Simulation summary

| crystal | space group | theory | remark | net spin moment [μB per atom] |
|---|---|---|---|---|
| tetragonal CdAg2GeSe4 | I-4 | HSE06 | - | 0.0 |
| tetragonal AuTa2 | P42/mnm | r2SCAN | - | 0.0 |
| tetragonal Al8Fe4La | I4/mmm | r2SCAN | - | 0.0 |
| orthorhombic WInO4 | Cmmm | r2SCAN | the magnetic order is undecided | 0.2 |
| orthorhombic In2MgCu2S5 | C2221 | vdW-DF-cx | - | 0.0 |
| tetragonal Bi4In4K3 | I4/mmm | r2SCAN+rVV10 | - | 0.0 |
| tetragonal AlCuEr2 | P4/mmm | r2SCAN | 4f moments left out | 0.0 |
| trigonal InBiTe | P3m1 | r2SCAN+rVV10 | - | 0.0 |
| cubic Zn3CuTe4 | P-43m | r2SCAN+rVV10 | - | 0.0 |
| tetragonal AlBe2Os2 | P4/mbm | r2SCAN | - | 0.0 |
| rhombohedral CrIn3F6 | R-3 | r2SCAN | the magnetic order is undecided | 0.3 |
| trigonal Ga2InAu2 | P-3m1 | r2SCAN+rVV10 | - | 0.0 |